ludwigite (Mg2FeO2(BO3)) by r²SCAN+U -> shortest B–O distance 1.37 Å, shortest Fe–O distance 1.97 Å, shortest Mg–O distance 1.97 Å
rhombohedral Y5BiP4 in R-3m, rhombohedral by r2SCAN -> imaginary dielectric function ε_2 (interband only) at 0.5 eV 15, imaginary dielectric function ε_2 (interband only) at 0.75 eV 21, imaginary dielectric function ε_2 (interband only) at 1 eV 6.5, imaginary dielectric function ε_2 (interband only) at 1.25 eV 4.7, imaginary dielectric function ε_2 (interband only) at 1.5 eV 8.0, imaginary dielectric function ε_2 (interband only) at 2 eV 9.5
Sc3MoMn8 in P1 by r2SCAN -> C24 -4.3 GPa, C25 -3.0 GPa, C26 -3.6 GPa, C34 1.9 GPa, C35 3.8 GPa, C36 1.7 GPa
monoclinic Sc4Cu2In5 in P2/m, monoclinic by r2SCAN -> real relative permittivity (n² − k²) at 633 nm -3.0, ε_2 at 633 nm 17